Computed values

r²SCAN gives Al4CoNb4Pt3 in #6 a shortest Pt nearest-neighbour distance of 2.412 Å and a maximum first-shell bond length around platinum of 2.538 Å.
r2SCAN+D3(BJ) predicts that Pt3Se4Te2 in #8 has a shortest Pt nearest-neighbour distance of 2.507 Å and a maximum first-shell bond length around platinum of 2.647 Å.
r²SCAN gives Rh2Pt5 in C2/m a shortest Pt nearest-neighbour distance of 2.723 Å and a maximum first-shell bond length around platinum of 2.812 Å.
r²SCAN predicts that K4Pt2SeTe3 in #8 has a shortest Pt nearest-neighbour distance of 2.524 Å and a maximum first-shell bond length around platinum of 2.657 Å.
HSE06+D3 predicts that Hf3PtS2Se6 in #10 has a shortest Pt nearest-neighbour distance of 2.414 Å and a maximum first-shell bond length around platinum of 2.555 Å.
r2SCAN+D3(BJ) gives PtS4Ta in #10 a shortest Pt nearest-neighbour distance of 2.419 Å and a maximum first-shell bond length around platinum of 2.422 Å.
PBEsol predicts that Au4Cr3Pt in #10 has a shortest Pt nearest-neighbour distance of 2.800 Å and a maximum first-shell bond length around platinum of 2.839 Å.
PBEsol gives CrPt5 in #6 a shortest Pt nearest-neighbour distance of 2.631 Å and a maximum first-shell bond length around platinum of 2.891 Å.